DFT results

We ran rev-vdW-DF2//r2SCAN+rVV10 on the reaction O-SiH3* + Me2NNH2 → O-SiH2(NHNMe2)* + H2 (co-reactant's ligand exchange; following O-H* + SiH3(NiPr2) → O-SiH3* + HNiPr2; the grafted Si is bonded to one O of the surface) on OH-terminated α-cristobalite SiO₂(101) with 4.9 OH nm⁻² as single silanols (1.63 nm² supercell) (remark: not checked against measurements) and found that its adsorption energy prior to reaction (negative values indicate binding) is -0.91 eV, its energy of the separated products relative to the separated reactants is -0.82 eV, its E(separated products) − E(separated reactants) at the best site found is -1.18 eV, its E(adsorbed products before desorption) − E(separated reactants) is -0.93 eV and its energy of desorption of the volatile reaction product is 0.11 eV.
We ran PBEsol on Mg randomly substituted for Mo in Mo (space group Im3̄m) (6.0 defects per 100 lattice sites) and found that its density ρ is 9.96 g/cc and its volume change relative to the perfect crystal with the same number of lattice sites (uncertainty at least 0.5 percentage points) is 0.4 %.
We ran rev-vdW-DF2 on the band of the scissor of SiH2 bonded to Cl and Si (one mode per cell) at the reacting site before the step SiH2Cl* → SiH* + HCl(g) (at two bonded surface atoms (Si-SiH2Cl and Si-H)) on Si(110) surface with all other sites capped by H (cell area 1.3 nm²) (remark: not checked against measurements) and found that its infrared band strength per cell for out-of-plane polarisation is 4.5 km/mol.
When (Ca, Sn)-codoped w-GaN with Ca on 4.17% and Sn on 4.17% of cation sites (σ = 0, monodomain, single SQS configuration, Ga₄₄Ca₂Sn₂N₄₈) is calculated with HSE06 (remark: not checked against measurements), the e33 piezoelectric coefficient is 0.85 C m⁻², the e31 piezoelectric coefficient is -0.43 C m⁻², the e15 piezoelectric coefficient is -0.31 C m⁻² and the e31,f piezoelectric coefficient of a substrate-clamped film is -0.67 C m⁻².
When a hydroxyl's O at interstitial H (charge +1) in amorphous InGaZnO_x (In/Ga/Zn molar ratio 4/1/1) is calculated with r2SCAN with a full core hole (remark: such values missed their lab check; a learned potential made the glass; some sites aren't minima in HSE06; some sites include a lasting rearrangement of the glass), the E_centroid (O K-edge XAS, 528–548 eV, 1 eV broadening, calibrated to expt. ZnO peak, avg. of the 4 sites bonded to 2 In) is 539.26 eV, the centroid of the O K-edge X-ray absorption spectrum from 528 to 548 eV, broadened by 1 eV, aligned to the experimental peak of ZnO and averaged over the 4 O sites coordinated by 2 In and 1 Ga is 539.48 eV, the centroid of the O K-edge X-ray absorption spectrum from 528 to 548 eV, broadened by 1 eV, aligned to the experimental peak of ZnO and averaged over the 6 O sites coordinated by 2 In and 1 Zn is 539.31 eV, the E_centroid (O K-edge XAS, 528–548 eV, 1 eV broadening, calibrated to expt. ZnO peak, avg. of the 11 sites bonded to 3 In) is 539.19 eV, the shift in the O K-edge absorption threshold from that of the same atom with no defect, average of 30 sites is 1.88 eV and the shift of the O K-edge absorption threshold with respect to the same atom in the absence of the defect, minimum across 30 sites is 1.05 eV.
We ran r2SCAN on HSE06 geometries on a Ni substitutional in diamond (C) (charge -1, spin 3/2, about Td symmetry, nucleus: C with 3 C at 1.50 Å and 1 Ni at 1.77 Å, 1.77 Å from the atom with the most spin, mean of 4 alike) and found that its net spin within the atom's Voronoi cell is 0.257 electrons.
When an isolated [21̄1̄0] wire in vacuum, 0.58 nm in diameter, of Al₃Pd₂ (space group P3̄m1) (7 atoms/cell, cell formula Al₄Pd₃, 300 K, I ∥ wire axis) is calculated with PBEsol + non-self-consistent spin-orbit coupling on rescaled r2SCAN geometries (remark: not checked against measurements), the ballistic Landauer conductance at μ − EF = -0.2 eV is 2.67 G₀, the ballistic Landauer conductance at μ − EF = -0.1 eV is 4.55 G₀, the ballistic Landauer conductance at μ − EF = +0.1 eV is 3.30 G₀ and the ballistic Landauer conductance at μ − EF = +0.2 eV is 3.68 G₀.
When the band of the bend of OH bonded to two Hf (the higher in wavenumber of 2 such; one mode per cell) at the reacting site before the step O-HfCl3* + H2O → O-HfCl2(OH)* + HCl (earlier: HfCl4 binds at O-H and loses Cl as HCl) on hydroxylated (1̄11) surface of monoclinic HfO₂ with 2.3 terminal OH/nm² and 2.3 bridging OH/nm² (cell area 1.3 nm²) is calculated with PBEsol (remark: such values missed their lab check in r2SCAN+rVV10), the harmonic wavenumber is 733 cm^-1.
We ran r2SCAN on a pair made of a Zr vacancy defect and a H interstitial in zircon (O₄SiZr) (charge -1, C1 symmetry, local vibrational mode: the highest of 3, mainly a stretch of O-H) (remark: the neighbours' giving way would lower it by roughly 2%) and found that its v = 0 → 1 transition wavenumber in this mode's one-dimensional anharmonic potential is 3321 cm^-1, its anharmonic v = 0 → 2 transition wavenumber is 6424 cm^-1, its anharmonically corrected fundamental band position after H-to-D exchange is 2464 cm^-1, its anharmonic H/D frequency ratio is 1.348 and its anharmonic frequency shift relative to the harmonic value is -5.8 %.
We ran r2SCAN on an O atom (bonded to 3 Ga; 3.52 Å from the defect) at interstitial H (charge -1; as a hydroxyl; nearest metals Ga at 2.2 Å, Ga at 2.3 Å, In at 2.7 Å, Ga at 3.3 Å and Ga at 3.6 Å) in amorphous ternary oxide containing indium and gallium in a mole ratio of 1 to 5 (remark: such values missed their lab check; a learned potential made the glass; the structure isn't a minimum in HSE06; it may ionize in a larger cell; metals trap two of the electrons, and in HSE06 such forms are almost never as stable as charge +1) and found that its electric quadrupole coupling constant C_Q of the O-17 nucleus is 4.03 MHz and its quadrupolar asymmetry parameter ηQ is 0.53.
When the etch step CH3Cl(g) → CH3 (on 3 Ni) + Cl (on 3 Ni) (CH3Cl breaking its C-Cl bond) on adsorbate-free Ni(111) (0.83 nm² surface cell) is calculated with r2SCAN+rVV10, the interatomic Cl-C distance in the activated complex (bond cleaved by the reaction) is 2.25 Å and the minimum possible magnitude of the TS imaginary frequency is 375 cm^-1.
We ran PBEsol + non-self-consistent spin-orbit coupling on rescaled r2SCAN geometries on a free-standing 2.29 nm thick (100) film of ZrN (space group Fm-3m) (10 atomic layers, 300 K, current along [001]) (remark: not checked against measurements) and found that its ballistic conductance per unit width G/W is 28.8 G₀/nm, its ballistic electrical conductance divided by cross-section area is 0.982 ×10¹⁵ S/m², its ballistic conductance per unit area normalised by its bulk value is 0.933 and its conductivity relative to bulk at the same constant relaxation time is 0.839.
When the conversion of adsorbed 1,3-cyclohexadiene into cyclo[CH₂CHCHCHCHCH]* and H* on Ru(0001) precovered with 7.9 CO/nm² (1.02 nm² cell, chd: 1,3-cyclohexadiene) is calculated with rev-vdW-DF2 (remark: this method missed its lab check on clean surfaces' barriers; any barrier to entering the layer is left out), the apparent activation barrier, referenced to the gas-phase reactant is -1.80 eV.
When an ordered monolayer of the thiol C8H18S (R-SH → RS* + H*, R = octyl, H* on a surface anion) on bare tetragonal SrTiO3(001), TiO2-ended (3.3 molecules per nm², 1 per cell) is calculated with rev-vdW-DF2 (remark: not checked against measurements), the energy of reaction per attached molecule starting from the unfunctionalised substrate and the gas (negative if downhill) is -1.60 eV and the ΔE_rxn per unit area (vs uncoated surface + gas, negative if exothermic) is -5.3 eV/nm².
We ran HISS on a pair made of a Hf atom occupying a Si lattice site and a Mg atom occupying a Si lattice site in β-N₄Si₃ (net spin moment: 1 μB for charge -1, 0 μB for charge -2) (remark: such values missed their lab check) and found that its relaxation energy in charge state -1, from the equilibrium geometry of charge state -2 is 0.90 eV, its Huang–Rhys factor in charge state -1, starting from the geometry of charge state -2 is 15, its effective phonon frequency ħΩ for charge state -1 in the -1/-2 configuration coordinate diagram is 51 meV, its relaxation energy in charge state -2, from the equilibrium geometry of charge state -1 is 0.97 eV, its Huang–Rhys factor in charge state -2, starting from the geometry of charge state -1 is 15 and its effective phonon frequency ħΩ for charge state -2 in the -1/-2 configuration coordinate diagram is 57 meV.
When SiF₂(CH₃)(OSiH₃) + HF → SiF₃(CH₃) + SiH₃(OH) (in water) (1 molar in pure water, molecules treated as undissociated, explicit solvent omitted) is calculated with LC-ωPBE-D3(BJ)/SMD//B3LYP-D4 (remark: checked against only a few measurements; the continuum hydrates HF too weakly), the Gibbs free energy change for the reaction at 25 °C is -18.9 kJ/mol.
When La-doped monoclinic ZrO₂ (P21/c) with La on 12.5% of cation sites and charge-compensating vacancies on 3.12% of O sites (Zr₂₈La₄O₆₂ SQS supercell, one configuration, matched to the polar phase's (001) plane at +2% biaxial strain, own lowest-energy orientation) is calculated with PBEsol (remark: not checked against measurements; the polar phase is strongly distorted), the total energy difference with respect to the Pca2_1 ferroelectric film is -35.4 meV per formula unit.
We ran r2SCAN+rVV10 on a surface Co atom (bonded to 9 Co, and to 2 C of the adsorbate; 0.2 Å above the adsorbate-free surface's top heavy atom; one of 2 alike) beside intact adsorbed RuCp2 on bare Co(0001) (coverage 1.19 per nm²) (remark: partly dissociated, with a bond stretched by over 18%; at best metastable, as a reacted form is lower) and found that its Co-Co bond length (min) is 2.40 Å, its longest Co–Co bond length is 2.62 Å, its distance from Co to the nearest C atom of the adsorbate is 2.09 Å and its distance from Co to its farthest bonded C neighbour in the adsorbate is 2.25 Å.
When the reaction Se-Se + H2 → Se-H + H-Se of one molecule with one Se-Se bond in amorphous phase of As₂Se₃ (at one typical 2.36 Å bond, attacked Se bonded to 1 Se and 1 As, leaving Se bonded to 1 Se and 1 As at 108° to the bond) is calculated with PBE0-D3(BJ) on r2SCAN+rVV10 geometries (remark: barely checked against measurements; a learned potential made the glass; other bonds change too; probably about 0.2 eV too low, to judge by coupled cluster on molecules), the ETS (vs. free gas + empty glass) is 1.49 eV and the energy barrier relative to the most stable pre-reaction complex at the bond is 1.11 eV.
When the gas-phase ligand exchange Ta(N(CH₃)₂)5 + BH₃ → TaH(N(CH₃)₂)4 + BH₂N(CH₃)₂ is calculated with r2SCAN-D4//ωB97X-D3(BJ) (remark: not checked against measurements), the enthalpy of reaction at 298 K is -103.4 kJ/mol.
We ran r2SCAN on a Zn atom (bonded to 4 O; 3.20 Å from the defect) at interstitial H (charge -1; as H on metal; nearest metals Zn at 1.8 Å, Zn at 1.8 Å, Zn at 2.5 Å, Zn at 2.7 Å and In at 3.0 Å) in amorphous In-Ga-Zn oxide (In:Ga:Zn = 1:1:2) (remark: not checked against measurements; a learned potential made the glass; usually not the lowest form at this charge; without the cell's charged background, about 0.2 eV higher per unit of positive charge; with the core hole its sign may differ) and found that its Zn 1s XPS binding energy shift (initial-state approximation) referenced to the mean of all Zn sites in the defect-free film is 0.15 eV and its initial-state Zn 1s core-level binding energy shift relative to the same atom in the defect-free structure is -0.05 eV.
We ran r2SCAN on an O atom (bonded to 2 Ga and 1 Zn; 2.81 Å from the defect) at an O vacancy holding two H (charge +2; as one H on metal and a hydroxyl; the missing O was bonded to 1 Ga and 3 Zn; nearest metals Zn at 1.8 Å, Zn at 1.9 Å, Ga at 2.2 Å, Zn at 2.9 Å and Ga at 3.3 Å) in amorphous InGaZnO_x (In/Ga/Zn molar ratio 1/3/2) (remark: not checked against measurements; a learned potential made the glass; without the cell's charged background, about 0.2 eV higher per unit of positive charge; with the core hole its sign may differ) and found that its O 1s XPS binding energy shift (initial-state approximation) referenced to the mean of all O sites in the defect-free film is 0.07 eV and its initial-state O 1s core-level binding energy shift relative to the same atom in the defect-free structure is 0.04 eV.
When Nb(110) with adsorbed CH₄ and no other surface species or termination layer (adsorbed as the whole molecule, 0.81 per square nanometre) is calculated with r2SCAN+rVV10, the Bader net charge on the adsorbed molecule or its fragments is -0.06 e and the ΔΦ is -0.25 eV.
We ran RPBE on a pair made of an Al atom occupying a B lattice site and a C atom occupying a B lattice site in h-BN (space group P6₃/mmc) (at the measured lattice, charge -1, C1 symmetry, local vibrational mode: the only one) (remark: the defect's name may not fit its relaxed structure; may lie within the host's longitudinal optical band) and found that its harmonic wavenumber is 1540 cm^-1.
We ran r2SCAN on an ordered alloy with Bi on 1 of 8 N sites in AlN (space group P63mc) (wurtzite structure, neutral Al8N7Bi cell of symmetry P3m1, in tension along [0001], other stresses relaxed) and found that its transverse strain perpendicular to the loading direction and to [21̄1̄0] at 1% tensile strain is -0.2 %, its transverse strain perpendicular to the loading direction and to [21̄1̄0] at 2.5% tensile strain is -0.5 %, its transverse strain perpendicular to the loading direction and to [21̄1̄0] at 5% tensile strain is -0.9 %, its transverse strain perpendicular to the loading direction and to [21̄1̄0] at 7.5% tensile strain is -1.2 %, its transverse strain perpendicular to the loading direction and to [21̄1̄0] at 8.8% tensile strain is -1.4 % and its transverse strain perpendicular to the loading direction and to [21̄1̄0] at 9.4% tensile strain is -1.5 %.
We ran rev-vdW-DF2 on Sc in place of one Si atom 4.2 Å below the Si-terminated MnP-type RhSi(011) surface (axes b < a < c) (remark: this method missed its lab check on pure metals) and found that its substitution energy E_sub (Sc on the Si site, elemental solid reference states) is 0.93 eV.
When a Ga atom (neighbours O at 1.82, 1.84, 1.84 and 1.88 Å; nearest metal Ga at 3.08 Å) in amorphous InGaZnO_x (In/Ga/Zn molar ratio 3/1/1) (undefected host, quenched structure no. 6) is calculated with r2SCAN (remark: not checked against measurements; a learned potential made the glass), the Ga 1s XPS binding energy shift (initial-state approximation) referenced to the mean of all Ga sites in the defect-free film is -0.25 eV.
When a single Al adatom at a B step (with a triangular microfacet), with Mn in every second site of its edge, of Al(111) is calculated with RPBE (remark: the same calculation in r2SCAN+rVV10 missed its lab check on metal adatoms; the added element's arrangement is assumed), the Ead at the lower side of the step edge (isolated-atom reference, negative = stable) is -3.039 eV.
When a pair made of a Ge atom occupying a Zr lattice site and a N atom occupying an O lattice site in m-O₂Zr (charge +3, on the O site with 3 Zr at 2.05 to 2.16 Å, atom: N with 2 O at 1.40 to 1.45 Å, 1 Ge at 1.89 Å and 1 Zr at 2.50 Å, part of the defect) is calculated with HSE06 ΔSCF on r2SCAN geometries (remark: such values missed their lab check), the N 1s core-level binding energy shift relative to substitutional N on the O site in charge state -1 is 6.98 eV.
When Al(CH₃)₃* on Al/Sc-terminated Al₃Sc(111) bearing 2.5 pre-adsorbed N,N′-dimethylacetamidinate (Me-amd) ligands per nm² (2.03 nm² cell, Me-amd: N,N'-dimethylacetamidinate) is calculated with optB88-vdW//rev-vdW-DF2 (remark: the same calculation in rev-vdW-DF2 missed its lab check on clean surfaces; the layer rearranges into a higher form than its reference, and a lower one may exist), the energy of adsorption (negative = exothermic) is -1.22 eV.
We ran optB88-vdW//rev-vdW-DF2 on the reaction Ir(MeCp)(chd)* → Ir(chd)* + (MeCp)* on Ir(211) precovered with 7.7 NH per nm² (1.82 nm² cell, chd: 1,3-cyclohexadiene) (remark: the same calculation in rev-vdW-DF2 missed its lab check on clean surfaces' barriers; the barrier may be far too high, as the path may not begin at the reactant's lowest pose; it binds differently on the clean surface) and found that its ΔETS relative to the clean surface (gas-phase reference for both) is 2.84 eV.
We ran PBEsol on TiO₂ (anatase, 16 f.u.) with Ti partially replaced by 2 In and 1 W (most stable of the configurations tested, unstressed, C2 space group) (remark: not checked against measurements) and found that its calculated band-gap energy is 2.13 eV.